Calculated properties

GGA-PBEsol gives Bi-doped anatase TiO2 with 2 Bi substituting for Ti and 1 oxygen vacancy per 16 formula units (lowest arrangement found, stress-free, space group P-1, the ideal anatase cell's axes a ≤ b) (remark: the same calculation in PBEsol on the r2SCAN+rVV10 structure missed its lab check; the anatase cell is partly reconstructed) an electronic contribution to the permittivity along a of 6.33, a clamped-ion permittivity along the b axis of 6.57 and a high-frequency relative permittivity parallel to the c axis of 6.08.
HSE06 ΔSCF on r2SCAN+rVV10 geometries predicts that a C atom (in C2H5Zn; bonded to 2 H, C and Zn) of reacted ZnEt2 (split into C2H5Zn (on Ge) and C2H5 (on Si)) on Si0.5Ge0.5(100)-(2×1), with one H on each dimer atom (coverage 0.82 per nm²) (remark: not checked against measurements; one random arrangement of the alloy; other products may be lower; a charge-transfer final state, so the main line may lie higher) has a core-level C 1s binding-energy shift (relative to C bonded to 2 H, C and Zn in gaseous ZnEt2) of -0.88 eV.
PBE0-D3(BJ) gives the gas-phase reaction InH3(PMe3) → InH3 + PMe3 a d(In-P) to the leaving ligand in the reactant of 2.665 Å, a total Wiberg-Mayer bond order to the leaving ligand of 0.61, a relaxed force constant of the dissociating bond of 65 N/m, a sum of Bader atomic charges over the leaving ligand in the reactant of 0.19 e and a vertical bond dissociation energy, electronic energy only of 117 kJ/mol.
HSE06 on r2SCAN geometries predicts that an O atom (bonded to 4 In; 3.08 Å from the defect) at interstitial H (charge -1; as H on metal; nearest metals In at 1.8 Å, In at 2.2 Å, In at 2.8 Å, In at 3.4 Å and In at 3.5 Å) in amorphous-phase In2O3 (remark: such values missed their lab check; a learned potential made the glass; usually not the lowest form at this charge) has a ¹⁷O quadrupole coupling constant (C_Q) of 1.58 MHz.
HISS predicts that substitutional N at the O site in low-density amorphous InGaZnO4 (ρ = 5.24 g/cm³) (at an O site originally bonded to Zn at 2.00 Å, In at 2.04 Å, In at 2.05 Å, Fermi level at the conduction band minimum, against ½N2 and ½O2) (remark: a learned potential made the glass; not checked against measurements, and a related check on crystals missed; one site in one model) has a charged-state formation energy (q = +1) of 5.36 eV and a charged-state formation energy (q = -1) of 3.47 eV.
HSE predicts that an Al vacancy neighboring N-site O in wurtzite aluminium nitride (#186) (in its lowest form at each charge) (remark: not checked against measurements) has a ΔE_form at ε_vol = -1.5% (hydrostatic), q = -2, E_F at VBM of 64 meV, a ΔE_form at ε_vol = +1.5% (hydrostatic), q = -2, E_F at VBM of -78 meV, a strain-induced shift in formation energy under -2% in-plane biaxial strain on (001), q = -2, E_F = E_VBM of 543 meV, a strain-induced shift in formation energy under +2% in-plane biaxial strain on (001), q = -2, E_F = E_VBM of -714 meV, a formation enthalpy change of the defect in charge state -2 with uniaxial loading along [100] to -1% strain, preferred orientation, Fermi energy at the valence-band edge of 103 meV and a formation enthalpy change of the defect in charge state -2 with uniaxial loading along [100] to +1% strain, preferred orientation, Fermi energy at the valence-band edge of -131 meV.
B2GP-PLYP-D3(BJ)//ωB97X-D3(BJ) predicts that the reaction Ru(O)H2(g) → Ru(O)H(g) + H(g) (remark: not checked against measurements) has a bond dissociation energy at 0 K of 2.72 eV.
r2SCAN ΔSCF on r2SCAN+rVV10 geometries predicts that an S atom (in C12H15HfS; bonded to H and Hf; accepting 2 H bonds from O) of the adsorbed product of the step O-Hf(MeCp)2(OMe)* + H2S → O-Hf(MeCp)2(SH)* + MeOH (earlier: Hf(MeCp)2Me(OMe) binds at O-H and loses Me as CH4) on (101) surface of α-cristobalite SiO2 with a single-silanol density of 4.9 nm⁻² (coverage 0.61 per nm²) (remark: its lab check passed, but had no case like this; the product may have lower forms) has a S 2p3/2 binding energy (referenced to the vacuum level of the adsorbate-free surface, calibrated to one measured line) of 167.87 eV.
CCSD(T)//ωB97X-D3(BJ) predicts that electron-induced heterolytic cleavage of gas-phase ZnH into the Zn cation and the H anion (remark: not checked against measurements) has a thermochemical threshold E_th(0 K) of 9.50 eV.
CCSD(T)//ωB97X-D3(BJ) gives the oxygen-transfer redox reaction Co(CO)3(g) + N2O(g) → CoO(CO)3(g) + N2(g) (remark: the same calculation in ωB97M-V missed its lab check on activation energies; a lower saddle may exist; its basis overbinds saddles with such heavy atoms, so the barrier is probably too low) a ΔH‡ for the quartet channel at T = 298 K referenced to the isolated reactants of 139.4 kJ/mol.
r²SCAN predicts that O in an interstitial position neighboring substitutional N in diamond-cubic germanium (#227) (at the measured lattice, charge -1) (remark: such values missed their lab check; one k-point can split like atoms by about 0.3 eV) has an initial-state shift in Ge 2p core-electron binding energy (ΔCEBE) from its perfect-crystal value, for a single atom 4.4 Å from the defect center of -0.32 eV, an initial-state shift in Ge 2p core-electron binding energy (ΔCEBE) from its perfect-crystal value, for a single atom 4.6 Å from the defect center of -0.45 eV, an initial-state ΔE_B(Ge 2p), defective minus perfect crystal, for a single atom 5.0 Å from the defect centre (lower signed value of 2 site types there) of -0.48 eV and an initial-state Ge 2p core-level shift (CLS, binding-energy scale) from pristine bulk for one atom in the shell 5.0 Å from the defect center, higher in value of the shell's 2 site classes of -0.13 eV.
r²SCAN predicts that an O atom (bonded to 3 In; 3.71 Å from the defect) at interstitial H (charge +1; as a hydroxyl; nearest metals Ga at 2.5 Å, Zn at 2.6 Å, In at 2.7 Å, Zn at 2.8 Å and In at 3.0 Å) in amorphous indium gallium zinc oxide with an atomic ratio of In:Ga:Zn = 2:1:1 (remark: such values missed their lab check; a learned potential made the glass; includes a lasting rearrangement of the glass) has a ¹⁷O quadrupole coupling constant (C_Q) of 4.30 MHz and an asymmetry parameter η of the electric field gradient tensor of 0.23.
r2SCAN+rVV10 gives polar orthorhombic HfO2 (space group 29) with a cation-site Si fraction of 6.25% ((001) film at -3% biaxial strain, one quasi-random Hf30Si2O64 cell) an average Bader charge of Si of 3.29 e, an average Bader charge of Hf of 2.72 e and an average Bader charge of O of -1.38 e.
rev-vdW-DF2 predicts that SiH3 adsorbed on Si-terminated C54-TiSi2(111) precovered with 3.7 N(CH3)2 per nm² (1.36 nm² cell) (remark: this method missed its lab check on clean surfaces) has a formation energy referenced to gas-phase SiH4 and H2 of -0.15 eV and a weakening of adsorption relative to the clean surface (positive if weaker) of 0.25 eV.
BEEF-vdW on rescaled rev-vdW-DF2 geometries gives a single Ge dopant replacing a host atom 2.2 Å under the Rh(111) surface (remark: the same calculation in rev-vdW-DF2 missed its lab check on pure metals) a substitutional formation energy E_form (Ge supplied by solid germanium, Rh removed to solid rhodium) of -0.89 eV and an energy of the impurity at this site relative to the same kind of site 4.3 Å deep (negative means more stable here) of -0.27 eV.
r²SCAN gives an O atom (bonded to 3 In; 3.77 Å from the defect) at an O vacancy (charge +2; the missing O was bonded to 4 In; nearest metals In at 2.3 Å, In at 2.3 Å, In at 2.3 Å, In at 2.5 Å and In at 3.3 Å) in a-InZnO (In:Zn = 1:1) (remark: not checked against measurements; a learned potential made the glass; the structure isn't a minimum in HSE06; includes a lasting rearrangement of the glass; without the cell's charged background, about 0.2 eV higher per unit of positive charge; with the core hole its sign may differ) an initial-state O 1s core-level binding energy shift relative to the O average in the defect-free film of -0.49 eV and a ΔE_B(O 1s, initial state) with respect to the same site in the defect-free cell of -0.06 eV.
PBEsol on rescaled r2SCAN geometries predicts that an unsupported (111) film with a thickness of 1.27 nm, made of cobalt monosilicide (#198) (20 atomic layers, unlike faces with the top one Co-terminated and cut 0.71 Å above the next Si layer, 300 K, current along [1-21]) (remark: not checked against measurements; functionals differ widely on its moments) has a Sharvin conductance per unit width with E_F shifted by -0.2 eV of 3.61 G₀/nm, a Sharvin conductance per unit width with E_F shifted by -0.1 eV of 3.04 G₀/nm, a Sharvin conductance per unit width with E_F shifted by +0.1 eV of 2.55 G₀/nm and a Sharvin conductance per unit width with E_F shifted by +0.2 eV of 2.45 G₀/nm.
rev-vdW-DF2 predicts that the step Al(Me-amd)Cl2_ads → Al(Me-amd)Cl_ads + Cl_ads over Al/Ni-terminated NiAl(110) (Me-amd: N,N'-dimethylacetamidinate) (remark: this method missed its lab check; the saddle has no imaginary mode on a rigid slab; close to its periodic image, so may depend on the cell's size; DFT didn't follow the whole path; the top lies below the separated reactants or products) has an activation barrier relative to the adsorbed reactant of 0.17 eV and a transition-state energy referenced to the vapour-phase reactant of -1.38 eV.
HSE06 + Boltzmann transport with a constant mean free path gives ReGa3 intermetallic (#136) (r2SCAN structure) (remark: the same calculation in r2SCAN missed its lab check) a weak-field ordinary Hall coefficient at 295 K with the magnetic field along the a axis of 4.60 ×10⁻¹⁰ m³/C, a low-field ordinary Hall coefficient R_H at 295 K for B ∥ c of -24.7 ×10⁻¹⁰ m³/C and an orientationally averaged weak-field ordinary Hall coefficient at 295 K of -5.15 ×10⁻¹⁰ m³/C.
ωB97M-V//r2SCAN+rVV10 gives the reaction C3H8Cl2NSi* + H* → C3H9Cl2NSi at a full inhibitor layer of trichloro(propyl)silane (bound by Si(nPr)Cl3 + H* → SiC3H7Cl2* + HCl; 2.6 per nm²) on non-crystalline Si3N4 with 4.3 surface NH2 and 4.3 surface NH per square nanometer (1.16 nm² cell) (remark: r2SCAN+rVV10 missed its lab check on layers' densities and losses; its edge-sharing tetrahedra may be unusually reactive; one patch of a glass that a learned potential made; the slab has a lower form) an activation barrier of 2.85 eV.
HSE gives Cd-site In in hexagonal cadmium(II) selenide (with the pure elements as reservoirs) (remark: not checked against measurements) a ΔH_f (E_F = E_VBM + E_g/2) of -0.27 eV, a most stable charge state with the Fermi level at midgap of 1 e and an E_f(q = +1, E_F = E_VBM) of -1.06 eV.
r²SCAN predicts that the Si-terminated fluorite CoSi2(111) / 7 atomic planes of N-terminated rock-salt TaN(111) / Si-terminated fluorite CoSi2(111) junction (listed from the bottom up, matched at 9:13:9 surface cells, strained by up to 0.4%, each crystal's close-packed rows turned from the last one's by 14° then 14°, the two leads aligned) (remark: this method missed its lab check; an idealized interface) has an adhesion work between TaN and the top CoSi2 of 0.87 J/m².
r²SCAN predicts that H in an interstitial position in wurtzite zinc monoxide (#186) (charge +1, C3v symmetry, local vibrational mode: the 2nd highest of 3, a bend or wag of H across its bond to O, 2-fold degenerate) has a ν_harm of 626 cm-1 and a harmonic frequency from the reduced set of displacements used to compare functionals of 629 cm-1.
LC-ωPBE-D3(BJ)/SMD//B3LYP-D4 gives aqueous-phase hydrolytic Si–Cl bond scission facilitated by NH3 in the Si(SiH3)3–Cl cluster representing a halogen-etched Si surface (3 further explicit waters, etchant at 1 mol/L, associative path) (remark: this method missed its lab check; rough, as its top isn't a saddle) a largest free energy barrier at 25 °C measured from the reactants or any preceding minimum of 30.4 kJ/mol and a log10 of the per-bond transition state theory rate in s⁻¹ at 25 °C in 1 M etchant of 7.5.